Simulation summary

| Compound | Space group | System | Method | Remark | Result |
|---|---|---|---|---|---|
| wurtzite AlN | - | substitutional lead impurity at the aluminum site (PbAl), q = +1 | DFT-r2SCAN | - | on-site force constant of Pb (softest direction) 22.7 eV/Å²; on-site force constant of Pb (intermediate direction) 24.9 eV/Å²; on-site force constant of Pb (stiffest direction) 24.9 eV/Å² |
| 3C-SiC | - | substitutional lead impurity at the silicon site (PbSi), neutral charge state | DFT-HSE06 | from a small supercell, whose images affect the defect strongly | on-site force constant of Pb (in any direction) 24.3 eV/Å² |
| zincblende GeSi | No. 216 | substitutional lead impurity at the silicon site (PbSi), ordered model, charge q = 0 | DFT-PBEsol | - | on-site force constant of Pb (in any direction) 10.7 eV/Å² |
| alpha-Al2O3 | R-3c | Pb on Al's site, charge +1 | DFT-PBEsol | - | on-site force constant of Pb (softest direction) 23.6 eV/Å²; on-site force constant of Pb (intermediate direction) 34.7 eV/Å²; on-site force constant of Pb (stiffest direction) 34.7 eV/Å² |